Calculations on an O atom (bonded to 2 In, 1 Ga and 1 Zn; 2.76 Å from the defect) at an O vacancy (charge +2; the missing O was bonded to 1 In, 1 Ga and 2 Zn; nearest metals In at 2.3 Å, Zn at 2.4 Å, Zn at 2.5 Å, Ga at 2.8 Å and Zn at 3.4 Å) in low-density amorphous structure of InGaZnO4 at 5.24 grams per cubic centimetre with LAK on r2SCAN geometries (remark: such values missed their lab check; a learned potential made the glass) yield a quadrupole coupling C_Q of ¹⁷O of -2.77 MHz. Calculations on gaseous GeF4(thf) (name: tetrafluoro(tetrahydrofuran)germanium) with ωB97M-V//ωB97X-D3(BJ) (remark: not checked against measurements) yield a vertical ionization energy of 11.29 eV, an adiabatic ionization energy (the cation is in loosely held pieces) of 9.65 eV, an adiabatic electron affinity (the anion is in loosely held pieces) of 1.24 eV and an anion vertical detachment energy (the anion is in loosely held pieces) of 4.04 eV. Calculations on polar orthorhombic Hf0.5Zr0.5O2 (space group 29) with a cation-site Ce fraction of 12.5% (σ = 0, single SQS configuration, Hf14Zr14Ce4O64) with HSE (remark: not checked against measurements) yield a Hill bulk modulus of 208 GPa and a Hill shear modulus of 103 GPa. With rev-vdW-DF2, we obtain for the band of the antisymmetric C-H stretch of CH3 bonded to Si (6 modes per cell) at the reacting site after the step N-H* + SiMe3(NMe2) → N-SiMe3* + HNMe2 on 2×1-reconstructed (100) face of silicon with each row consisting of identically oriented NH2–Si–Si–H dimers (slab model with a cell area of 1.2 nm²) (remark: the product may have lower forms) a mean length of the stretching bonds of 1.103 Å. With r2SCAN+rVV10 on rescaled rev-vdW-DF2 geometries, we obtain for a subsurface O interstitial in RhAl(110) (Al/Rh termination) (O coverage 10.6 atoms/nm² (8 per cell), most weakly bound atom at its most stable site 2.15–4.3 Å below the surface, the rest staying adsorbed) (remark: the same calculation in rev-vdW-DF2 missed its lab check on pure metals; the layer reconstructs the surface, and other reconstructions may be lower; a whole plane shifted sideways, so it may depend on the slab's size) an energy relative to O on the surface of 4.21 eV. Calculations on the reaction OH* + BuPO3H2 → O2P(OH)Bu* + H2O (BuPO3H2 = butylphosphonic acid) on a-HfO2 slab with 6.7 surface OH per nm² (1.19 nm² periodic slab model) with r2SCAN+rVV10 (remark: one patch of a glass that a learned potential made) yield a H-O distance at the transition state (a bond that the reaction forms) of 0.99 Å, a Hf-O distance at the transition state (a bond that the reaction forms) of 2.83 Å, a O-H distance at the transition state (a bond that the reaction breaks) of 1.61 Å, a Hf-O distance at the transition state (a bond that the reaction breaks) of 2.35 Å and a lower bound on the transition state's imaginary frequency of 53 cm-1. Calculations on Hf3Nb2Ga3 in P63/mcm (r2SCAN structure) with r2SCAN+SOC + Boltzmann transport with a constant mean free path (remark: not checked against measurements) yield a transverse orbital magnetoresistance Δρ/ρ (averaged over three axes, with field times mean free path at 100 T nm) of 2.9 %, a transverse orbital magnetoresistance Δρ/ρ (averaged over three axes, with field times mean free path at 1000 T nm) of 61 %, a longitudinal orbital magnetoresistance Δρ/ρ (averaged over three axes, with field times mean free path at 100 T nm) of 1.3 % and a longitudinal orbital magnetoresistance Δρ/ρ (averaged over three axes, with field times mean free path at 1000 T nm) of 21 %. With r2SCAN with semicore states, we obtain for a Zn atom (bonded to 4 O at 1.96 to 2.00 Å) in amorphous Ga-Zn oxide (Ga:Zn = 1:5) (defect-free, quenched sample 1) (remark: such values missed their lab check; a learned potential made the glass) a quadrupole coupling C_Q of ⁶⁷Zn of 16.1 MHz. Calculations on the reaction CH2C* → CH2* + C* on Si-terminated IrSi(011) (axes b < a < c) with rev-vdW-DF2 (remark: the barrier may be too low, as DFT didn't follow the whole path) yield a C-C distance in the transition state (breaking bond) of 2.03 Å, a magnitude of the transition state's imaginary frequency (rigid slab) of 259 cm-1, a net Bader charge on the adsorbate in the transition state of -0.92 e and a zero-point correction to the forward barrier of -0.07 eV. With r2SCAN+rVV10//rev-vdW-DF2, we obtain for CH3C(CH2)NC(CH3)NC(CH3)CH3(ads) → CH3C(CH2)NC(CH3)NC(CH2)CH3(ads) + H(ads) on Ni-terminated δ-Ni2Si(100) (axes b < a < c) (remark: not checked against measurements) a reaction energy (each species adsorbed separately) of -0.30 eV. With PBEsol on r2SCAN geometries, we obtain for Mn migration by the vacancy mechanism in TiC in Fm-3m (on C's site, paired with a vacancy of C, rich limits set by the pure elements or spontaneous vacancies, ignoring other compounds) (remark: the same calculation in r2SCAN missed its lab check; a lower path may be missing; diffusion in real samples may be far faster) an activation energy of diffusion with equilibrium vacancies (Ti-rich) of 1.22 eV and an activation energy of diffusion with equilibrium vacancies (C-rich) of 1.89 eV. With ωB97X-D3(BJ), we obtain for gaseous TaF3⁻ (doublet, anion of: tantalum trifluoride) a Hirshfeld charge on the Ta atom of -0.05 e, a least positive Hirshfeld charge on one F atom of -0.33 e, a most positive Hirshfeld charge on one F atom of -0.31 e, a Hirshfeld spin population on the Ta atom of 0.92, a lowest Hirshfeld spin population on one F atom of 0.01 and a highest Hirshfeld spin population on one F atom of 0.06. With HSE, we obtain for a substitutional iron dopant in Ge-I a distance from the Fe atom to its nearest neighbour, Ge (charge 0) of 2.42 Å, a displacement of the Fe atom from the lattice site (charge 0) of 0.09 Å, a distance from the Fe atom to its nearest neighbour, Ge (charge -1) of 2.39 Å, a displacement of the Fe atom from the lattice site (charge -1) of 0.07 Å, a distance from the Fe atom to its nearest neighbour, Ge (charge -2) of 2.39 Å and a displacement of the Fe atom from the lattice site (charge -2) of 0.08 Å. With LAK, we obtain for interstitial hydrogen in an a-ZrO2 stack contacted on both sides by TiN(001) electrodes, with an O excess of 5.2 nm⁻² (distance to the outermost electrode plane 2.0 Å, interface 1, sheet density 8.6×10¹³ cm⁻²) (remark: one site in one model) a number of Bader electrons that the electrode gains from the defect of 0.35 and a Bader charge of the H atom of 0.59 e. With PBEsol ΔSCF on r2SCAN+rVV10 geometries, we obtain for a C atom (bonded to 3 H and C; one of 2 alike) of intact adsorbed ZnEt2 on clean (100)-oriented MgO surface (surface coverage 0.71 nm⁻²) (remark: not checked against measurements) a core-level C 1s binding-energy shift (relative to C bonded to 3 H and C in gaseous ZnEt2) of -1.36 eV. With HISS, we obtain for a substitutional ruthenium dopant in diamond (C) (spin-polarized, total moment 1 μB at charge state +1 and 0 μB at charge state 0) (remark: such values missed their lab check) a relaxation energy (charge +1, from the geometry of charge 0) of 0.05 eV, a Huang Rhys factor (charge +1, from the geometry of charge 0) of 0.48, an effective phonon energy (charge +1, along the +1/0 configuration coordinate) of 101 meV, a relaxation energy (charge 0, from the geometry of charge +1) of 0.05 eV, a Huang Rhys factor (charge 0, from the geometry of charge +1) of 0.51 and an effective phonon energy (charge 0, along the +1/0 configuration coordinate) of 107 meV. With r2SCAN+rVV10, we obtain for a N adatom on Ti(0001) (remark: not checked against measurements) an adsorption energy from the free atom (negative if bound) of -7.802 eV. With LAK ΔSCF on r2SCAN geometries, we obtain for an O atom (neighbours Ga at 1.85 Å (which has 4 O), Ga at 1.93 Å (5 O), In at 2.23 Å (5 O); 2.57 Å from the defect) at an O vacancy (charge 0; the missing O was bonded to 1 In, 1 Ga and 1 Zn; nearest metals Zn at 1.7 Å, In at 1.8 Å, Ga at 2.4 Å, Zn at 2.9 Å and In at 3.2 Å) in amorphous phase of In-Ga-Zn-O with 2:1:2 cation stoichiometry (remark: not checked against measurements; a learned potential made the glass) a core-level O 1s binding-energy shift (relative to its element's mean in the defect-free film) of 0.04 eV. With PBE0-D3(BJ)/SMD//B3LYP-D4, we obtain for the aqueous cleavage of the Si-C bond of Si(OH)3-CH2SiH3 (a cluster model of SiC or SiCO) by OH⁻ (no further explicit waters, etchant at 1 mol/L, associative path) (remark: this method missed its lab check; the change with temperature is unreliable; with so few waters the separated reactants lie too high, so the etchant seems too reactive) a log10 of the Eyring rate per bond in s⁻¹ (80 °C, 1 mol/L of etchant) of 0.0. Calculations on (3-aminopropyl)triethoxysilane adsorbed on TiN(111), with a full layer of O in the places of the next N (intact molecule, surface coverage 0.68 nm^-2) with rev-vdW-DF2 (remark: an idealized termination; a bond of the surface opens) yield a shortest bond from adsorbate N to surface Ti of 2.09 Å. With r²SCAN, we obtain for β-phase Ga2O3 (C2/m) at a doping level of 1.6×10²¹ cm⁻³ (Nb substituting for 4.17% of the Ga atoms) (periodic array of neutral dopants, site beside 6 O, at the undoped r2SCAN lattice, site symmetry m) (remark: not checked against measurements; dopant states pin the Fermi level, so the carrier count is an estimate) a change from spin-orbit coupling in the Fermi level's depth in the band (undoped host with as many electrons in rigid bands) of 0.000 eV. Calculations on Zn at the (11-24)[1-100] symmetric tilt grain boundary in hcp Ru (one solute atom per 0.65 nm²) with GGA-PBEsol (remark: the same calculation in r2SCAN missed its lab check) yield a segregation energy from a substitutional site in bulk Ru (negative if bound) (most stable site) of -0.75 eV. Calculations on SiHCl3 adsorbed on the clean Rh(111) surface (intact molecule, surface coverage 1.01 nm^-2) with vdW-DF2 (remark: the same calculation in r2SCAN+rVV10 missed its lab check; at best metastable, as a reacted form is lower in r2SCAN+rVV10) yield an adsorption energy (negative if bound) of -0.44 eV. With r²SCAN, we obtain for an O atom (bonded to 2 In and 1 Ga; to 3 In and 1 Ga without the defect; 3.09 Å from the defect) at interstitial H (charge -1; as a hydroxyl; nearest metals Zn at 2.6 Å, Ga at 2.6 Å, In at 2.8 Å, Ga at 2.9 Å and Zn at 3.3 Å) in amorphous phase of In-Ga-Zn-O with 3:2:1 cation stoichiometry (remark: such values missed their lab check; a learned potential made the glass; metals trap two of the electrons, and in HSE06 such forms are almost never as stable as charge +1; includes a lasting rearrangement of the glass) a quadrupole coupling C_Q of ¹⁷O of 3.46 MHz and a field-gradient asymmetry η of 0.47.